First-principles data

crystal	space group	system	functional	remark	result
a-InZnO (In:Zn = 1:5)	-	O atom (bonded to 4 Zn; 2.94 Å from the defect) at an O vacancy (charge +2; the missing O was bonded to 4 Zn; nearest metals Zn at 1.9 Å, Zn at 2.2 Å, Zn at 2.5 Å, Zn at 2.5 Å and Zn at 3.3 Å)	r2SCAN	not checked against measurements; a learned potential made the glass; without the cell's charged background, about 0.2 eV higher per unit of positive charge; with the core hole its sign may differ	O 1s binding energy shift without final-state effects, relative to the O average in the defect-free film 0.77 eV; O 1s BE shift (initial state only, same atom, defective minus pristine) 0.22 eV
otherwise clean InP(110)	-	reaction Cl* + H* → HCl(g) (recombinative desorption) at two top atoms that face each other across a trough (In-Cl and P-H), 1.47 nm² cell	rev-vdW-DF2//r²SCAN+rVV10	r2SCAN+rVV10 missed its lab check on barriers; the saddle may be that of another motion	reaction barrier 0.95 eV; energy barrier of the reverse surface reaction, from adsorbed products 0.00 eV; overall energy barrier including desorption (largest rise from any state to a later one) 1.23 eV
the reaction SiH3N(CH3)2* → SiH2N(CH3)2* + H* on Si-terminated tetragonal WSi2(112) precovered with 6.4 Br per nm²	-	1.24 nm² cell	rev-vdW-DF2	the layer has a lower arrangement that the search missed; the surface itself rearranges; the layer rearranges into a higher form than its reference, and a lower one may exist; DFT didn't follow the whole path	d(Si–H) at the transition state for the bond being cleaved 1.59 Å; modulus of the imaginary harmonic frequency of the transition structure on a rigid slab 167 cm^-1; Q_ads^TS (Bader, net) -0.38 e; ΔE_ZPE‡ for the forward reaction 0.02 eV
M-phase (P21/c) Hf0.5Zr0.5O2 (001) film with 6 layers of metal ions and vacuum on both sides	-	Hf and Zr in alternate planes, 2×1 cell, bare, doped with 1 Zn for Hf and 1 O vacancy per 53 Å² cell, dopants in the second cation layer at the face with the lower vacuum level before doping	one-shot HSE06 on r²SCAN+rVV10 orbitals and geometries	not checked against measurements; the k-mesh can miss a band edge	ionization energy of the face with the higher pre-doping vacuum level 8.88 eV; vacuum level minus VBM at the face whose vacuum level was lower before doping 8.91 eV; electron affinity at the face with the higher pre-doping vacuum level 3.24 eV; electron affinity at the face with the lower vacuum level before doping 3.27 eV; calculated E_gap (counting any surface states) 5.64 eV
wurtzite GaN	P63mc	Al on Ga's site next to Li on Ga's site, charge -1, spin 1/2, about C1 symmetry, nucleus: Ga with 4 N at 1.93 to 1.97 Å, 1.94 Å from the atom with the most spin	PBEsol on HSE06 geometries	the isotropic part lacks core polarization	isotropic hyperfine parameter a(⁶⁹Ga) -68.0 MHz; ⁶⁹Ga anisotropic hyperfine parameter b (A∥ = a + 2b) -1.09 MHz
chlorine substituting for oxygen in amorphous gallium zinc oxide with Ga:Zn = 2:1	-	mean over 3 sites with 2 Ga + 1 Zn around the replaced O	HSE06	a learned potential made the glass; not checked against measurements; some of its traps are shallow in r2SCAN, and may ionise in a larger cell	(+/−) charge transition level below the CBM -0.32 eV
amorphous InGaZnO_x (In/Ga/Zn molar ratio 2/1/1)	-	O atom (bonded to 3 In; 3.84 Å from the defect) at interstitial H (charge -1; as a hydroxyl; nearest metals In at 2.4 Å, Ga at 2.5 Å, In at 2.8 Å, In at 2.8 Å and In at 3.2 Å)	HSE06 on r²SCAN geometries	such values missed their lab check; a learned potential made the glass; it may ionize in a larger cell; metals trap two of the electrons, and in HSE06 such forms are almost never as stable as charge +1; includes a lasting rearrangement of the glass	oxygen-17 quadrupolar coupling C_Q 3.95 MHz
gas-phase proton-transfer reaction MoBr4 + N2H4 → Mo(NH2NH)Br3 + HBr	-	-	ωB97X-D3(BJ)	-	change in entropy from reactants to products at 298 K and 1 bar -0.8 J/(mol K); ZPE contribution to the enthalpy of reaction -11.8 kJ/mol
gaseous MoMe2	-	name: dimethylmolybdenum	binary-encounter-Bethe (BEB) theory on G0W0 levels//ωB97X-D3(BJ)	not checked against measurements	electron-impact total ionization cross section (TICS) at 8 eV 0.0507 Å²; electron-impact total ionization cross section (TICS) at 10 eV 0.828 Å²; electron-impact total ionization cross section (TICS) at 12 eV 2.05 Å²; electron-impact total ionization cross section (TICS) at 15 eV 4.04 Å²; electron-impact total ionization cross section (TICS) at 20 eV 7.25 Å²; electron-impact total ionization cross section (TICS) at 30 eV 11.2 Å²
IrSi (iridium monosilicide)	Pnma, No. 62	niobium interstitial migration, axes b < a < c	r2SCAN	-	QTAIM charge of Nb in the ground-state configuration 1.54 e; magnetic moment of Nb in the lowest-energy state 0 μ_B; relaxation volume in the lowest-energy state 25.5 Å3; closest Nb-Ir contact in the lowest-energy structure 2.63 Å; closest Nb-Si contact in the lowest-energy structure 2.65 Å
amorphous SiO2 with a surface OH density of 4.1 nm⁻²	-	Cl atom (in ClP; bonded to P) of the adsorbed product of the step O-H* + O-PCl2* → (O)2PCl* + HCl (earlier: PCl3 binds at O-H and loses Cl as HCl), coverage 0.69 per nm²	r²SCAN on r²SCAN+rVV10 geometries	one small patch, and a learned potential made the glass; the surface is metastable, as it has a lower form; the product may have lower forms	Cl Bader charge (ground state) -0.56 e; Q_Bader of Cl (final state, incl. core-hole charge) 0.11 e; number of electrons gained by the adsorbate on core-hole formation from Bader analysis, which overestimates the charge transfer 0.23
alpha-Al2O3	R-3c	Ca on Al's site next to Zr on Al's site, charge -1, spin 1/2, about C3 symmetry, nucleus: Zr with 6 O at 2.07 to 2.14 Å, part of the defect and with the most spin	DD-PBE0 on HSE06 geometries	hardly checked against measurements for such a metal; the orbital term is left out, and may be large; the isotropic part lacks core polarization	⁹¹Zr anisotropic hyperfine coupling constant b (A∥ = a + 2b) -20.0 MHz
amorphous In-Zn oxide (In:Zn = 1:1)	-	O atom (bonded to 3 In and 1 Zn; 3.93 Å from the defect) at interstitial H (charge +1; as a hydroxyl; nearest metals In at 2.6 Å, In at 2.7 Å, In at 2.7 Å, In at 2.8 Å and In at 2.9 Å)	r2SCAN	not checked against measurements; a learned potential made the glass; without the cell's charged background, about 0.2 eV higher per unit of positive charge; with the core hole its sign may differ	O 1s binding energy shift without final-state effects, relative to the O average in the defect-free film 0.17 eV; O 1s BE shift (initial state only, same atom, defective minus pristine) 0.10 eV
melt-quenched amorphous InGaZnO4 (quench rate 3 K/ps)	-	In atom (neighbours O at 2.17, 2.17, 2.20, 2.23 and 2.34 Å; H at 1.93 Å; nearest metal Ga at 3.05 Å; 1.93 Å from the defect) at an O vacancy holding two H (charge +2; as one H on metal and a hydroxyl; the missing O was bonded to 2 In and 2 Zn; nearest metals In at 2.1 Å, In at 2.1 Å, Zn at 2.2 Å, Zn at 2.5 Å and Ga at 3.4 Å)	HSE06 on r²SCAN geometries	such values missed their lab check, which had only other elements; a learned potential made the glass	C_Q (e²qQ/h) of ¹¹⁵In 282 MHz; ηQ 0.04
amorphous In-Ga oxide (In:Ga = 1:1)	-	Ga atom (bonded to 6 O; 3.33 Å from the defect) at interstitial H (charge +1; as a hydroxyl; nearest metals Ga at 2.4 Å, In at 2.6 Å, In at 2.6 Å, In at 2.7 Å and In at 2.9 Å)	r2SCAN	such values missed their lab check; a learned potential made the glass	gallium-71 quadrupolar coupling C_Q 18.9 MHz; ηQ 0.42
a-InZnO (In:Zn = 2:1)	-	In atom (bonded to 6 O; 3.30 Å from the defect) at interstitial H (charge +1; as a hydroxyl; nearest metals In at 2.6 Å, In at 2.7 Å, In at 2.7 Å, Zn at 2.8 Å and In at 2.9 Å)	LAK on r²SCAN geometries	such values missed their lab check, which had only other elements; a learned potential made the glass; includes a lasting rearrangement of the glass	C_Q (e²qQ/h) of ¹¹⁵In 180 MHz